r²SCAN run on melilite-type Ba2CuGe2O7, (110) face, Ba termination above 2 O and, on the other side, GeO termination above 2 O finished: mean surface energy = 0.84 J/m², empty surface states below conduction bottom = 0.39 eV, mean tensile surface stress averaged over directions = -0.3 N/m
r²SCAN run on La2Rh5B4 (space group Fmmm, orthorhombic), (010) face, 2 B termination above 4 Rh and, on the other side, La2Rh termination above 2 B finished: mean surface energy = 1.69 J/m², mean tensile surface stress averaged over directions = 1.1 N/m
r2SCAN+rVV10 run on SrPd2Bi2 (space group P2_1/m, monoclinic), (001) face, Sr termination above Bi and, on the other side, Pd termination above Bi finished: mean surface energy = 0.95 J/m², mean tensile surface stress averaged over directions = 0.0 N/m
r²SCAN run on YScMg2Ag4 (space group R-3m), (0001) surface, ending in half a plane of Ag over Mg and, on the other side, ending in half a plane of Ag over Y finished: mean surface energy = 1.15 J/m², mean tensile surface stress averaged over directions = 1.1 N/m
r²SCAN run on Y5Ir2O12 (space group C2/m, monoclinic), (001) face, YO2 termination above 2 O and, on the other side, Y termination above 2 O finished: mean surface energy = 1.30 J/m², mean tensile surface stress averaged over directions = 0.1 N/m
r²SCAN run on Rh2CrSn (space group I4/mmm, tetragonal), (001) face, CrSn termination above 2 Rh and, on the other side, 2 Rh termination above CrSn finished: mean surface energy = 2.09 J/m², mean tensile surface stress averaged over directions = 1.1 N/m
r²SCAN run on Sc5RuGa4 (space group P4/mmm, tetragonal), (100) face, RuGa4 termination above 5 Sc and, on the other side, 5 Sc termination above RuGa4 finished: mean surface energy = 1.80 J/m², mean tensile surface stress averaged over directions = 1.1 N/m
r²SCAN run on rocksalt holmium monoselenide, (111) face, Se termination above Ho and, on the other side, Ho termination above Se finished: mean surface energy = 1.04 J/m², mean tensile surface stress averaged over directions = 0.8 N/m
r²SCAN run on Ni5Pt6 (space group P1, triclinic), (1-12) face, Ni5Pt6 termination above Ni5Pt6 finished: mean surface energy = 1.72 J/m², mean tensile surface stress averaged over directions = 3.2 N/m
r2SCAN+rVV10 run on AgCuPSe4 (space group I-4, tetragonal), (101) face, half a plane of Se termination above Ag and, on the other side, half a plane of Se termination above Se and Cu finished: mean surface energy = 0.35 J/m², mean tensile surface stress averaged over directions = 0.0 N/m
r²SCAN run on epsilon-iron monosilicide, (111) face, half a plane of Fe termination above Si and, on the other side, half a plane of Fe termination above 3 Si finished: mean surface energy = 2.28 J/m², mean tensile surface stress averaged over directions = 1.4 N/m
r²SCAN run on Nb5MoSn2 (space group P-4m2, tetragonal), (100) face, Nb2Sn termination above Nb and, on the other side, Nb termination above NbMoSn finished: mean surface energy = 2.21 J/m², mean tensile surface stress averaged over directions = 2.6 N/m
r2SCAN+rVV10 run on BiPdTe (space group P2_13, cubic), (111) face, 3 Te termination above 3 Bi and, on the other side, Bi termination above 4 Pd finished: mean surface energy = 0.93 J/m², mean tensile surface stress averaged over directions = 1.0 N/m
r²SCAN run on CuMnFeS4 (space group P4122), (001) surface, ending in Cu over S and, on the other side, ending in S over MnFeS2 finished: mean surface energy = 0.49 J/m², mean tensile surface stress averaged over directions = 1.2 N/m
r²SCAN run on NdRh2Ge2 (space group I4/mmm), (101) surface, ending in Nd over Rh and, on the other side, ending in Rh over Ge finished: mean surface energy = 1.63 J/m², mean tensile surface stress averaged over directions = 1.0 N/m
r²SCAN run on Ho3Mn3Ga2Si (space group P-62m, hexagonal), (11-20) face, 2 Mn termination above Ga2Si and, on the other side, Mn termination above 2 Ho finished: mean surface energy = 1.47 J/m², mean tensile surface stress averaged over directions = 0.8 N/m